PET-OMat-S (machine-learned potential) predicts that Pb2SiGe3 (Cm) (at 6 GPa) has a V/N of 26.0 Å3/atom.
vdW-DF3-opt2 gives trigonal Ge3 Pb1 Si1 Sn7 (P3m1) a D(E) averaged from about 0.4 eV below to about 0.4 eV above E_F of 0.126 states/eV per atom.
PET-OMat-S+D3(BJ) (machine-learned potential) gives CsZnSb (P-6m2) a lowest optical phonon frequency at Γ (imaginary shown as negative) of 55.21 cm^-1, a Tr(κ_L)/3 at 300 K of 2.029 W/mK, a lattice thermal conductivity κ_⊥ (normal to c) at 300 K of 2.495 W/mK, a phonon thermal conductivity along the c-axis at 300 K of 1.098 W/mK and a lattice thermal conductivity (κ_xx + κ_yy + κ_zz)/3 at 300 K with one isotope per element of 2.062 W/mK.
HSE06 predicts that triclinic Ag2 Be1 Ge1 Se1 Te3 (P1) (remark: without LO-TO splitting) has a maximum zone-center phonon frequency (no LO-TO splitting) of 467 cm^-1.
r²SCAN predicts that orthorhombic Ru2 V1 (Immm) (-0.8% (100) biaxial strain) (remark: without LO-TO splitting) has a maximum zone-center phonon frequency (no LO-TO splitting) of 239 cm^-1.
LDA predicts that Cu2CdGeS2Se2 (Fmm2) has a calculated minimum direct band gap of 0.172 eV.
BEEF-vdW gives CaCdGa3 (I-4m2) a D(E) averaged from about 0.2 eV below to about 0.2 eV above E_F of 0.244 states/eV per atom.
PET-MAD-S 1.6 (machine-learned potential) gives trigonal Ga1 In5 Sb6 (P3m1) a polycrystalline shear modulus in the Voigt-Reuss-Hill approximation of 20.87 GPa, a VRH Young's modulus of 54.06 GPa, a second-order elastic constant C11 of 74.41 GPa, a second-order elastic constant C12 of 32.01 GPa, a second-order elastic constant C13 of 23.48 GPa and a second-order elastic constant C33 of 88.95 GPa.
AM05 gives tetragonal MnN (-3% axial strain in the [110] direction) a D(E) averaged from about 0.4 eV below to about 0.4 eV above E_F of 0.475 states/eV per atom and a maximum spin magnetic moment on a single atom of 3.101 Bohr magnetons. Measurements on unstrained MnN (θ, tetragonally distorted rocksalt, I4/mmm) find an ordered moment of 3.3 μB (for Mn, 298 K, neutron powder diffraction).
r²SCANh gives AlBN2 (Pmc21) (+0.5% biaxial strain in the (001) plane) a calculated energy gap of 5.46 eV.
PET-OMat-S (machine-learned potential) gives rhombohedral Al3 V1 Zr2 (R-3m) (-2.4% axial strain in the [0001] direction) a V/N of 17.6 Å3/atom.
PET-MAD-S 1.6 (machine-learned potential) gives tetragonal Ba1 F1 In1 Si1 (P4/nmm) (remark: without LO-TO splitting) a maximum zone-center phonon frequency (no LO-TO splitting) of 285 cm^-1.